{"formula": "Tl4MnSc3Se8", "sg": "R-3m", "xc": "r²SCAN+rVV10", "sizes of spin moments (with spin-orbit coupling, Mn) [μB]": 4.18, "net spin moment (with spin-orbit coupling) [μB per formula unit]": 4.40}
{"formula": "Mg-Ru-Sn compound MgRuSn2", "sg": "#63", "xc": "r2SCAN", "sizes of spin moments (with spin-orbit coupling, Ru) [μB]": 0.22}
{"formula": "strontium copper tungstate (Sr2CuWO6)", "sg": "#139", "xc": "r2SCAN", "sizes of spin moments (with spin-orbit coupling, Cu) [μB]": 0.72, "net spin moment (with spin-orbit coupling) [μB per formula unit]": 1.00}
{"formula": "Fe2NiPt3", "sg": "P4/mmm", "xc": "r2SCAN", "sizes of spin moments (with spin-orbit coupling, Fe) [μB]": 3.28, "sizes of spin moments (with spin-orbit coupling, Ni) [μB]": 0.94, "sizes of spin moments (with spin-orbit coupling, Pt) [μB]": 0.38, "net spin moment (with spin-orbit coupling) [μB per formula unit]": 8.29}
{"formula": "Mn-Pt-Cu compound MnPt4Cu", "sg": "#11", "xc": "r2SCAN", "sizes of spin moments (with spin-orbit coupling, Mn) [μB]": 4.02}
{"formula": "Ca-Ni-Pt compound CaNi2Pt", "sg": "#166", "xc": "r2SCAN", "sizes of spin moments (with spin-orbit coupling, Ni) [μB]": 0.52, "sizes of spin moments (with spin-orbit coupling, Pt) [μB]": 0.13, "net spin moment (with spin-orbit coupling) [μB per formula unit]": 0.98}
{"formula": "sodium thallium manganese iodide Na2TlMnI6", "sg": "#146", "xc": "r²SCAN+U+rVV10", "sizes of spin moments (with spin-orbit coupling, Tl) [μB]": 0.16, "sizes of spin moments (with spin-orbit coupling, Mn) [μB]": 4.56, "net spin moment (with spin-orbit coupling) [μB per formula unit]": 4.12}
{"formula": "YbKGeSe4", "sg": "#4", "xc": "r²SCAN+rVV10", "sizes of spin moments (with spin-orbit coupling, Yb) [μB]": 0.55}